Relaxed structures from a DFT study of interstitial O near the interface of SiO2 on Si0.5Ge0.5(001) strained to Si

They can include metastable forms and reference structures, such as a clean host or a free molecule. Learned potentials proposed many of the starting structures, and made any amorphous part.

A periodic cell (Ge44H6O70Si89), relaxed in r2SCAN:
209
Lattice="10.8886 0 0 0 10.8886 0 0.5626 0.159 30.5215" pbc="T T T"
O 2.848 8.169 0.129
O 8.36 2.678 0.256
Si 4.397 4.16 0.64
Si 1.674 7.095 0.581
Si 3.923 9.329 0.618
Si 1.312 1.252 0.719
Si 9.13 9.116 0.746
Si 7.268 1.55 0.767
Si 9.426 3.795 0.843
Si 7.492 7.358 0.759
Si 2.787 5.405 1.864
Ge 5.608 8.238 1.937
Si 8.298 5.506 2.004
Ge 0.128 8.241 1.965
Si 2.806 10.885 2.006
Ge 5.713 2.81 2.059
Si 8.267 10.829 2.119
Ge 0.09 2.646 2.176
Ge 4.193 6.773 3.304
Ge 4.21 1.396 3.364
Si 1.523 4.093 3.395
Ge 9.704 6.801 3.432
Si 1.481 9.561 3.431
Si 7.011 4.169 3.483
Si 6.867 9.559 3.484
Ge 9.608 1.274 3.561
Si 2.866 8.183 4.745
Si 2.876 2.773 4.79
Ge 5.542 5.444 4.835
Si 8.295 8.2 4.796
Si 8.312 2.772 4.862
Ge 0.162 5.404 4.854
Ge 0.135 10.817 4.929
Ge 5.523 10.905 4.874
Ge 1.538 1.39 6.225
Si 4.183 4.091 6.241
Ge 1.56 6.824 6.218
Ge 6.963 6.832 6.225
Si 4.145 9.517 6.222
Ge 6.954 1.401 6.253
Si 9.657 4.074 6.263
Si 9.601 9.493 6.274
Si 2.859 5.429 7.647
Si 8.29 5.416 7.622
Ge 5.567 8.221 7.638
Ge 11.027 8.176 7.645
Si 2.828 10.86 7.629
Si 8.28 10.872 7.649
Ge 0.152 2.748 7.67
Ge 5.574 2.78 7.661
Ge 4.169 1.364 9.018
Ge 9.639 6.772 9.035
Ge 9.627 1.355 9.07
Si 1.539 4.086 9.06
Si 6.975 4.103 9.063
Ge 4.196 6.815 9.064
Si 1.501 9.535 9.051
Si 6.939 9.555 9.058
Si 8.29 8.175 10.4
Si 2.88 2.751 10.454
Si 8.299 2.764 10.473
Ge 5.595 5.425 10.478
Ge 11.022 5.386 10.457
Si 2.845 8.216 10.455
Ge 11.015 10.848 10.484
Ge 5.539 10.898 10.451
Ge 1.53 6.783 11.845
Si 9.586 9.484 11.823
Ge 1.554 1.362 11.861
Ge 6.903 1.414 11.87
Si 4.215 4.078 11.875
Si 9.655 4.072 11.892
Ge 6.998 6.821 11.877
Si 4.162 9.575 11.863
Ge 10.946 8.111 13.214
Ge 5.576 8.248 13.211
Si 8.199 10.811 13.168
Ge 11.062 2.732 13.271
Si 2.9 5.421 13.258
Si 8.333 5.423 13.297
Si 2.857 10.89 13.328
Ge 5.563 2.804 13.38
Ge 9.582 1.251 14.494
Ge 4.258 6.852 14.637
Si 1.452 9.434 14.553
Si 1.588 4.082 14.658
Si 6.907 9.547 14.678
Ge 4.176 1.399 14.82
Si 7.016 4.16 14.761
Ge 9.632 6.781 14.778
Si 10.928 10.726 15.836
Si 8.377 2.665 15.975
Si 2.795 8.171 15.981
Ge 11.123 5.381 16.107
Ge 5.811 5.727 16.142
Si 8.265 8.258 16.092
Si 3.04 3.004 16.208
Ge 5.611 10.89 16.189
O 1.097 0.928 16.457
Si 10.092 3.592 17.266
Si 7.316 1.17 17.424
Si 4.233 4.604 17.377
Si 1.823 6.579 17.407
Si 3.953 9.623 17.374
Si 9.452 9.772 17.382
Si 0.83 1.979 17.663
O 2.321 2.632 17.694
Ge 6.914 7.235 17.785
O 3.061 5.631 17.925
O 8.412 10.936 17.931
H 3.024 10.586 18.029
H 9.682 3.959 18.633
O 6.805 2.014 18.726
O 5.002 3.965 18.666
O 1.106 7.204 18.73
O 10.005 8.968 18.706
O 0.381 1.077 18.934
Si 5.294 8.58 18.928
Si 6.344 3.421 19.379
O 7.555 4.505 19.352
O 9.574 6.405 19.425
Si 10.62 7.652 19.442
Si 7.989 6.055 19.632
O 5.883 9.853 19.791
O 4.727 7.521 20.049
Si 11.122 1.135 20.537
O 5.965 3.16 20.912
O 9.587 1.289 21.03
O 1.025 2.44 20.992
O 10.97 8.059 20.966
O 0.816 10.636 21.14
O 7.714 6.343 21.223
Si 5.825 10.582 21.228
O 4.713 0.858 21.305
O 7.243 0.336 21.56
O 3.43 3.135 21.598
Si 4.371 7.469 21.623
Si 4.841 2.406 21.784
O 2.877 6.898 21.794
Si 10.961 9.396 21.873
Si 8.746 0.395 22.083
Si 1.897 3.175 22.11
O 9.41 9.807 22.134
O 1.405 4.725 22.175
O 4.233 8.996 22.265
O 5.461 6.618 22.444
O 5.627 9.461 22.434
Si 6.989 6.138 22.667
Si 2.234 5.905 22.891
O 7.038 4.59 23.167
O 5.349 2.515 23.316
O 0.814 9.124 23.272
O 1.675 2.39 23.506
O 8.764 1.037 23.554
O 3.468 5.204 23.66
O 7.65 7.019 23.857
O 1.349 6.67 23.991
Si 6.286 3.538 24.154
H 1.931 2.81 24.331
Si 0.654 8.048 24.463
O 9.994 7.74 24.706
Si 8.13 1.238 25.019
O 7.296 2.628 25.024
O 5.384 4.39 25.192
Si 3.943 5.109 25.188
Si 8.555 7.242 25.183
O 7.205 10.84 25.413
O 4.05 6.58 25.836
O 1.306 8.611 25.812
O 2.792 4.185 25.86
O 9.369 1.411 26.044
O 8.698 5.837 26.002
O 7.961 8.398 26.16
O 5.44 8.855 26.204
H 2.79 10.601 26.316
Si 6.884 9.586 26.404
O 0.784 2.689 26.658
Si 4.549 7.686 26.911
Si 2.126 9.446 26.928
Si 2.053 3.565 27.147
Si 10.18 2.246 27.156
O 9.377 3.628 27.462
Si 8.969 5.206 27.473
O 3.249 8.424 27.541
O 3.12 2.614 27.896
O 5.269 4.186 27.931
O 6.923 10.2 27.912
O 5.418 6.869 28.022
O 1.625 4.783 28.105
O 1.098 9.98 28.063
O 10.187 6.051 28.166
O 5.405 1.481 28.252
O 7.604 5.359 28.323
O 10.376 1.226 28.407
Si 4.583 2.841 28.542
Si 6.021 5.476 28.597
Si 6.168 0.249 28.993
Si 0.572 5.556 29.051
Si 11.03 10.786 29.089
O 9.912 9.77 29.692
O 1.391 6.75 29.776
H 7.759 7.279 29.85
O 5.098 10.229 29.809
O 7.25 0.923 29.98
O 4.455 3.135 30.13
O 10.885 4.501 30.12
H 2.442 2.316 30.245
O 5.758 5.407 30.204
O 0.967 0.333 30.404

A periodic cell (Ge44H6O70Si89), relaxed in r2SCAN:
209
Lattice="10.8886 0 0 0 10.8886 0 0.5626 0.159 30.5215" pbc="T T T"
O 2.874 8.182 0.172
O 8.398 2.701 0.279
Si 1.708 7.111 0.637
Si 1.329 1.234 0.723
Si 4.386 4.182 0.693
Si 9.15 9.128 0.74
Si 3.932 9.35 0.673
Si 7.287 1.601 0.813
Si 7.514 7.37 0.758
Si 9.487 3.79 0.875
Si 2.795 5.419 1.92
Ge 5.633 8.241 1.948
Si 8.332 5.517 1.994
Ge 0.138 8.26 1.983
Si 2.808 10.892 2.048
Ge 5.721 2.835 2.094
Si 8.282 10.84 2.119
Ge 0.115 2.614 2.208
Ge 4.216 6.787 3.328
Ge 4.224 1.404 3.384
Si 1.532 4.083 3.417
Ge 9.718 6.808 3.438
Si 7.037 4.192 3.49
Si 1.486 9.567 3.461
Si 6.886 9.565 3.486
Ge 9.617 1.263 3.583
Si 2.89 2.774 4.807
Ge 5.564 5.453 4.846
Si 2.877 8.185 4.758
Si 8.307 8.203 4.798
Si 8.321 2.775 4.864
Ge 0.166 5.4 4.858
Ge 5.536 10.902 4.877
Ge 0.14 10.814 4.955
Ge 1.549 1.39 6.233
Ge 6.963 1.399 6.25
Si 4.199 4.093 6.241
Ge 1.569 6.817 6.216
Ge 6.977 6.839 6.23
Si 4.157 9.518 6.225
Si 9.663 4.073 6.264
Si 9.607 9.485 6.283
Si 2.867 5.423 7.641
Si 8.296 5.413 7.617
Ge 0.144 8.164 7.64
Ge 5.575 8.219 7.635
Si 2.837 10.857 7.628
Si 8.284 10.867 7.644
Ge 0.157 2.746 7.667
Ge 5.58 2.772 7.654
Ge 4.177 1.358 9.012
Si 1.545 4.08 9.05
Si 6.98 4.094 9.046
Ge 9.644 6.764 9.028
Si 1.506 9.525 9.034
Ge 9.632 1.346 9.057
Ge 4.202 6.807 9.05
Si 6.944 9.55 9.052
Si 2.88 2.739 10.44
Ge 11.023 5.374 10.441
Si 2.846 8.203 10.432
Si 8.293 8.166 10.388
Ge 5.546 10.889 10.44
Si 8.298 2.751 10.451
Ge 5.596 5.409 10.455
Ge 11.018 10.835 10.461
Ge 1.55 1.347 11.838
Ge 1.531 6.772 11.818
Ge 6.998 6.8 11.848
Si 9.593 9.476 11.803
Si 4.158 9.562 11.832
Ge 6.913 1.401 11.854
Si 4.218 4.064 11.851
Si 9.652 4.053 11.863
Ge 11.048 2.71 13.243
Si 2.892 5.401 13.221
Ge 10.953 8.1 13.184
Ge 5.566 8.224 13.164
Si 8.219 10.807 13.15
Si 8.328 5.394 13.262
Si 2.851 10.871 13.296
Ge 5.558 2.781 13.351
Ge 9.592 1.242 14.504
Si 1.448 9.424 14.529
Si 1.574 4.059 14.613
Ge 4.237 6.839 14.585
Si 6.902 9.524 14.61
Si 7.012 4.128 14.724
Ge 9.636 6.752 14.723
Ge 4.165 1.373 14.783
Si 10.926 10.692 15.837
Si 2.789 8.153 15.949
Si 8.357 2.645 15.977
Si 8.252 8.221 16.004
Ge 11.119 5.36 16.059
Ge 5.775 5.688 16.059
Ge 5.603 10.847 16.121
Si 3.009 2.97 16.159
O 1.096 0.812 16.577
Si 10.105 3.566 17.22
Si 4.205 4.569 17.302
Si 3.976 9.584 17.337
Si 9.423 9.71 17.32
Si 7.288 1.1 17.377
Si 1.817 6.553 17.361
Si 0.823 1.96 17.687
O 2.312 2.62 17.66
Ge 6.904 7.173 17.654
O 3.054 5.604 17.873
O 8.399 10.882 17.874
H 3.075 10.547 18.026
O 4.964 3.883 18.568
H 9.789 3.951 18.608
O 9.978 8.909 18.64
O 6.713 1.872 18.694
O 1.101 7.166 18.689
Si 5.35 8.543 18.863
O 0.352 1.213 19.041
O 7.564 4.346 19.044
Si 6.31 3.332 19.261
Si 7.99 5.899 19.364
O 9.567 6.351 19.351
Si 10.606 7.611 19.389
O 5.986 9.828 19.692
O 4.755 7.535 20.021
Si 10.969 1.219 20.63
O 5.936 3.166 20.817
O 7.535 6.051 20.906
O 10.987 8.069 20.894
O 9.379 1.207 21.005
O 4.695 0.841 21.174
O 0.762 2.559 21.196
Si 5.668 10.439 21.168
O 0.701 10.713 21.197
O 3.342 3.046 21.44
Si 4.582 7.706 21.63
Si 4.789 2.387 21.659
Si 10.896 9.386 21.832
O 7.05 10.951 21.808
O 1.631 4.962 21.958
O 3.068 7.286 22.015
O 4.929 9.251 22.002
Si 8.612 0.261 22.091
Si 1.873 3.342 22.062
O 9.323 9.7 22.059
Si 7.026 6.03 22.423
O 5.583 6.738 22.45
Si 2.369 6.09 22.857
O 6.985 4.581 23.138
O 8.191 6.965 23.142
O 5.264 2.53 23.202
O 0.725 9.124 23.244
O 8.783 0.916 23.553
O 1.699 2.772 23.561
O 3.543 5.3 23.644
O 1.371 6.709 23.965
Si 6.231 3.49 24.081
H 2.106 3.224 24.308
O 7.57 7.442 24.387
Si 0.743 8.105 24.486
O 7.245 2.544 24.907
Si 8.153 1.206 25.002
O 10.15 7.823 25.026
O 5.366 4.306 25.179
Si 3.99 5.139 25.179
O 7.303 10.793 25.497
Si 8.725 7.386 25.572
O 1.589 8.749 25.684
O 2.789 4.253 25.827
O 4.161 6.579 25.875
O 9.379 1.502 26.011
O 8.798 5.886 26.185
O 5.597 8.821 26.255
H 2.946 10.719 26.492
O 0.793 2.735 26.648
O 8.161 8.488 26.616
Si 6.985 9.614 26.568
Si 4.652 7.691 26.947
Si 2.261 9.504 26.945
Si 2.048 3.632 27.119
Si 10.21 2.26 27.157
O 9.42 3.623 27.57
Si 9.002 5.19 27.633
O 3.357 8.453 27.558
O 3.102 2.694 27.9
O 5.254 4.243 27.971
O 1.129 9.925 28.033
O 6.899 10.296 28.025
O 1.609 4.863 28.056
O 5.491 6.898 28.092
O 5.359 1.541 28.296
O 10.421 1.185 28.359
O 7.615 5.302 28.439
O 10.166 6.058 28.379
Si 4.55 2.906 28.574
Si 6.037 5.491 28.674
Si 6.121 0.339 29.073
Si 0.625 5.552 29.127
Si 11.077 10.757 29.059
O 9.951 9.762 29.684
O 1.454 6.744 29.828
H 7.766 7.306 29.85
O 5.059 10.309 29.88
O 7.21 1.021 30.037
O 4.418 3.191 30.163
O 11.034 4.438 30.186
H 2.462 2.317 30.27
O 5.752 5.436 30.274
O 1.023 0.316 30.366

A periodic cell (Ge44H6O70Si89, charge +1, net moment 1 μB), relaxed in r2SCAN:
209
Lattice="10.8886 0 0 0 10.8886 0 0.5626 0.159 30.5215" pbc="T T T"
O 2.875 8.171 0.168
O 8.409 2.679 0.273
Si 4.369 4.167 0.623
Si 1.708 7.093 0.595
Si 3.948 9.336 0.623
Si 1.314 1.208 0.683
Si 7.292 1.569 0.749
Si 7.501 7.34 0.729
Si 9.135 9.106 0.707
Si 9.505 3.77 0.843
Si 2.798 5.404 1.904
Ge 5.631 8.219 1.933
Ge 5.714 2.816 2.036
Si 8.333 5.495 1.974
Ge 0.13 8.243 1.956
Si 2.817 10.881 2.011
Si 8.283 10.822 2.105
Ge 0.132 2.598 2.193
Ge 4.227 1.396 3.345
Ge 4.214 6.771 3.303
Si 1.533 4.073 3.396
Si 7.029 4.163 3.443
Ge 9.717 6.795 3.411
Si 1.49 9.551 3.414
Si 6.883 9.549 3.463
Ge 9.622 1.252 3.552
Si 2.893 2.76 4.798
Ge 0.167 5.391 4.847
Ge 5.57 5.438 4.828
Si 2.876 8.173 4.752
Si 8.308 8.188 4.793
Si 8.316 2.761 4.854
Ge 0.147 10.795 4.936
Ge 5.535 10.895 4.859
Ge 1.548 1.372 6.213
Ge 6.959 1.383 6.234
Si 4.204 4.085 6.219
Si 9.662 4.065 6.244
Ge 1.565 6.803 6.204
Ge 6.976 6.822 6.215
Si 4.16 9.514 6.205
Si 9.611 9.477 6.265
Si 2.873 5.414 7.647
Si 8.302 5.404 7.625
Ge 0.146 8.152 7.646
Ge 5.571 8.208 7.636
Si 2.843 10.848 7.635
Ge 0.155 2.733 7.666
Ge 5.58 2.763 7.658
Si 8.287 10.859 7.65
Ge 4.176 1.357 9.011
Si 1.545 4.07 9.043
Si 6.979 4.087 9.043
Ge 9.641 6.762 9.031
Si 1.507 9.517 9.031
Si 6.943 9.54 9.046
Ge 9.632 1.343 9.056
Ge 4.202 6.803 9.05
Si 8.287 8.161 10.413
Si 2.879 2.735 10.464
Si 8.295 2.746 10.474
Ge 5.601 5.408 10.474
Ge 11.028 5.371 10.459
Si 2.844 8.196 10.457
Ge 11.022 10.83 10.477
Ge 5.548 10.886 10.457
Ge 1.529 6.767 11.836
Si 9.595 9.476 11.816
Si 4.156 9.563 11.843
Ge 1.547 1.34 11.85
Ge 6.906 1.404 11.869
Si 4.221 4.065 11.863
Si 9.651 4.054 11.874
Ge 6.992 6.799 11.87
Ge 10.95 8.098 13.22
Ge 5.556 8.224 13.21
Si 8.217 10.808 13.175
Ge 11.046 2.702 13.278
Si 2.896 5.402 13.255
Si 8.329 5.396 13.301
Si 2.853 10.871 13.333
Ge 5.56 2.786 13.389
Ge 9.577 1.248 14.529
Si 1.577 4.054 14.632
Ge 4.223 6.841 14.629
Si 1.449 9.425 14.558
Si 6.904 9.53 14.638
Ge 4.163 1.378 14.81
Si 7.006 4.144 14.766
Ge 9.631 6.757 14.759
Si 10.921 10.698 15.872
Si 8.364 2.659 16.021
Si 2.776 8.157 16.005
Ge 11.122 5.351 16.089
Ge 5.784 5.725 16.117
Si 8.241 8.227 16.057
Si 3.018 2.984 16.207
Ge 5.604 10.85 16.16
O 1.084 0.862 16.546
Si 10.107 3.581 17.279
Si 7.288 1.117 17.42
Si 4.214 4.589 17.359
Si 1.793 6.553 17.42
Si 3.976 9.592 17.376
Si 9.425 9.714 17.374
Si 0.824 1.954 17.725
O 2.313 2.619 17.685
Ge 6.922 7.185 17.727
O 3.042 5.611 17.902
O 8.401 10.896 17.889
H 3.059 10.578 18.014
O 4.986 3.905 18.599
O 6.72 1.912 18.705
H 9.808 4.006 18.655
O 1.033 7.129 18.719
O 9.965 8.903 18.673
Si 5.36 8.58 18.932
O 0.36 1.148 19.036
O 7.597 4.376 19.028
Si 6.346 3.377 19.307
Si 7.932 5.918 19.53
O 9.507 6.394 19.49
Si 10.577 7.621 19.484
O 5.979 9.908 19.681
O 4.777 7.589 20.077
Si 11.012 1.252 20.648
O 5.991 3.193 20.846
O 7.239 6.042 20.935
O 11.063 8.157 20.916
O 9.424 1.274 21.015
O 0.831 2.628 21.071
O 4.712 0.912 21.187
Si 5.682 10.514 21.18
O 0.747 10.78 21.278
O 3.39 3.115 21.438
Si 4.827 2.452 21.695
Si 4.665 7.757 21.715
O 7.086 0.135 21.769
O 1.674 5.04 21.852
Si 10.926 9.443 21.893
Si 1.899 3.424 21.992
O 4.949 9.339 22.009
Si 8.639 0.329 22.096
O 3.129 7.35 22.059
O 9.351 9.771 22.065
O 8.77 6.748 22.426
O 5.684 6.894 22.57
Si 7.218 6.247 22.721
Si 2.388 6.132 22.819
O 5.306 2.594 23.229
O 7.058 4.644 23.168
O 0.716 9.148 23.317
O 1.637 2.856 23.48
O 8.784 0.98 23.56
O 3.529 5.286 23.604
O 1.352 6.692 23.922
Si 6.29 3.581 24.084
H 2.063 3.274 24.234
O 7.401 6.952 24.304
Si 0.604 8.016 24.465
O 9.969 7.692 24.795
Si 8.123 1.238 25.003
O 7.249 2.591 24.951
Si 3.981 5.141 25.134
O 5.373 4.351 25.188
Si 8.545 7.22 25.369
O 7.256 10.812 25.446
O 2.787 4.234 25.793
O 4.085 6.585 25.843
O 1.315 8.555 25.811
O 9.338 1.472 26.055
O 8.805 5.825 26.191
O 5.518 8.852 26.217
H 2.761 10.59 26.276
O 8.079 8.417 26.4
Si 6.957 9.576 26.458
O 0.773 2.716 26.633
Si 4.602 7.694 26.89
Si 2.144 9.411 26.892
Si 2.043 3.608 27.068
Si 10.192 2.251 27.161
O 3.303 8.441 27.524
O 9.42 3.606 27.63
Si 8.987 5.175 27.631
O 3.094 2.666 27.865
O 5.255 4.214 27.953
O 1.606 4.83 28.034
O 5.455 6.89 28.038
O 6.923 10.239 27.954
O 1.145 9.926 28.079
O 5.367 1.511 28.283
O 10.427 1.192 28.387
O 10.142 6.034 28.423
Si 4.544 2.875 28.525
O 7.6 5.303 28.457
Si 6.014 5.492 28.616
Si 6.157 0.289 28.994
Si 0.627 5.525 29.093
Si 11.058 10.748 29.054
O 9.918 9.745 29.667
O 1.467 6.718 29.803
H 7.745 7.276 29.828
O 5.107 10.269 29.848
O 7.245 0.967 29.984
O 4.391 3.163 30.129
H 2.427 2.262 30.194
O 11.084 4.423 30.202
O 5.703 5.446 30.231
O 0.952 0.276 30.422

A periodic cell (Ge44H6O70Si89, charge +2), relaxed in r2SCAN:
209
Lattice="10.8886 0 0 0 10.8886 0 0.5626 0.159 30.5215" pbc="T T T"
O 2.866 8.174 0.162
O 8.386 2.684 0.28
Si 4.376 4.143 0.627
Si 1.7 7.094 0.591
Si 3.944 9.333 0.625
Si 1.311 1.21 0.673
Si 7.495 7.338 0.749
Si 9.135 9.092 0.728
Si 7.29 1.555 0.761
Si 9.47 3.78 0.864
Si 2.801 5.402 1.89
Ge 5.626 8.226 1.942
Ge 5.709 2.8 2.049
Si 8.315 5.5 2.005
Ge 0.132 8.237 1.969
Si 2.818 10.891 2.006
Si 8.292 10.82 2.116
Ge 0.128 2.607 2.181
Ge 4.209 6.774 3.299
Ge 4.221 1.395 3.357
Si 1.532 4.08 3.388
Ge 9.716 6.799 3.426
Si 1.491 9.561 3.411
Si 7.014 4.162 3.454
Si 6.883 9.557 3.469
Ge 9.628 1.264 3.551
Si 2.879 8.185 4.75
Si 2.891 2.773 4.801
Ge 5.565 5.45 4.833
Si 8.31 8.202 4.802
Si 8.32 2.771 4.857
Ge 0.176 5.4 4.852
Ge 0.153 10.809 4.937
Ge 5.54 10.906 4.868
Ge 1.549 1.389 6.215
Ge 6.964 1.401 6.238
Si 4.202 4.102 6.223
Si 9.665 4.079 6.244
Ge 1.569 6.822 6.203
Ge 6.976 6.836 6.213
Si 4.162 9.525 6.206
Si 9.616 9.498 6.267
Si 8.308 5.426 7.623
Ge 0.158 8.178 7.648
Ge 5.577 8.226 7.637
Si 2.85 10.868 7.635
Ge 0.16 2.754 7.668
Ge 5.59 2.79 7.661
Si 2.88 5.44 7.651
Si 8.297 10.884 7.655
Ge 4.184 1.381 9.005
Si 1.551 4.096 9.038
Si 6.986 4.12 9.047
Ge 9.651 6.786 9.022
Si 1.516 9.546 9.037
Si 6.949 9.564 9.039
Ge 9.639 1.372 9.063
Ge 4.209 6.83 9.055
Si 8.303 8.191 10.399
Ge 5.557 10.915 10.448
Si 2.89 2.765 10.454
Si 8.309 2.786 10.477
Ge 5.611 5.444 10.484
Ge 11.041 5.405 10.453
Si 2.858 8.23 10.463
Ge 11.037 10.868 10.485
Ge 1.54 6.8 11.834
Si 9.604 9.505 11.805
Si 4.17 9.604 11.848
Ge 1.567 1.384 11.854
Ge 6.909 1.441 11.851
Si 4.222 4.096 11.86
Si 9.674 4.094 11.877
Ge 7.013 6.845 11.866
Si 8.227 10.853 13.146
Ge 10.968 8.141 13.211
Ge 5.589 8.28 13.206
Ge 11.08 2.758 13.284
Si 2.9 5.433 13.256
Si 8.356 5.449 13.291
Si 2.874 10.922 13.339
Ge 5.559 2.813 13.375
Ge 9.607 1.274 14.489
Si 1.465 9.473 14.549
Ge 4.253 6.875 14.592
Si 6.915 9.619 14.636
Si 1.593 4.11 14.677
Si 7.029 4.165 14.716
Ge 4.171 1.432 14.836
Ge 9.658 6.809 14.759
Si 10.943 10.755 15.863
Si 8.391 2.688 15.954
Si 2.819 8.2 15.955
Si 8.287 8.328 16.012
Ge 11.13 5.418 16.134
Ge 5.791 5.712 16.061
Ge 5.63 10.934 16.195
Si 3.027 3.026 16.26
O 1.085 0.948 16.531
Si 10.08 3.621 17.266
Si 7.332 1.228 17.436
Si 4.251 4.633 17.389
Si 1.856 6.632 17.404
Si 3.992 9.629 17.352
Si 9.446 9.802 17.381
Ge 6.92 7.241 17.586
Si 0.807 2.005 17.738
O 2.298 2.671 17.733
O 3.089 5.678 17.905
O 8.421 10.979 17.911
H 3.061 10.578 18.025
H 9.599 3.983 18.61
O 6.868 2.115 18.716
O 5.048 4.041 18.669
O 1.172 7.31 18.705
O 9.999 8.987 18.681
Si 5.352 8.555 18.875
O 11.226 1.152 19.023
O 9.676 6.397 19.3
Si 6.365 3.487 19.427
Si 8.06 6.15 19.352
Si 10.664 7.695 19.423
O 7.551 4.606 19.459
O 5.981 9.841 19.688
O 4.736 7.527 19.987
Si 10.984 1.203 20.631
O 7.542 7.041 20.659
O 5.92 3.126 20.917
O 11.016 8.118 20.936
O 9.401 1.187 21.016
O 0.779 2.573 21.104
O 4.716 0.772 21.25
Si 5.708 10.387 21.204
O 0.746 10.734 21.248
O 3.342 2.957 21.527
Si 4.634 7.632 21.613
Si 4.791 2.315 21.749
O 8.173 6.296 21.782
O 7.098 10.903 21.807
O 1.669 4.95 21.869
Si 10.95 9.415 21.911
Si 1.851 3.331 22.041
O 3.111 7.255 22.009
O 5.034 9.155 22.023
Si 8.639 0.275 22.135
O 9.388 9.733 22.19
O 5.599 6.594 22.388
Si 2.382 6.054 22.813
Si 7.009 6.087 22.957
O 5.282 2.438 23.288
O 6.994 4.518 23.343
O 0.792 9.104 23.31
O 1.543 2.805 23.534
O 8.737 1.01 23.564
O 3.527 5.235 23.621
O 1.358 6.639 23.915
Si 6.192 3.406 24.214
O 7.433 6.965 24.247
H 1.927 3.246 24.298
Si 0.619 7.97 24.448
O 9.952 7.633 24.664
Si 8.125 1.168 25.042
O 7.183 2.481 25.088
Si 3.91 5.086 25.171
O 5.256 4.214 25.256
Si 8.581 7.193 25.361
O 7.288 10.715 25.437
O 2.672 4.248 25.809
O 4.109 6.537 25.839
O 1.244 8.476 25.843
O 9.355 1.41 26.066
O 8.793 5.772 26.123
O 5.536 8.785 26.229
H 2.714 10.516 26.206
O 8.099 8.359 26.389
Si 6.966 9.519 26.482
O 0.765 2.674 26.693
Si 4.59 7.65 26.909
Si 2.107 9.366 26.883
Si 2.034 3.567 27.119
Si 10.176 2.208 27.189
O 3.28 8.404 27.5
O 9.382 3.571 27.6
Si 8.997 5.149 27.592
O 3.149 2.631 27.82
O 5.305 4.184 27.961
O 6.941 10.197 27.962
O 1.651 4.764 28.128
O 5.43 6.857 28.065
O 1.131 9.919 28.066
O 5.406 1.485 28.278
O 10.191 6.012 28.305
O 10.391 1.162 28.422
O 7.624 5.34 28.421
Si 4.58 2.848 28.523
Si 6.036 5.471 28.633
Si 6.176 0.26 29.004
Si 0.625 5.526 29.096
Si 11.052 10.72 29.072
O 9.925 9.707 29.679
O 1.444 6.738 29.793
H 7.755 7.269 29.844
O 5.109 10.246 29.836
O 7.263 0.932 29.994
O 4.396 3.145 30.12
H 2.406 2.257 30.165
O 11.003 4.471 30.204
O 5.748 5.407 30.244
O 0.964 0.254 30.422
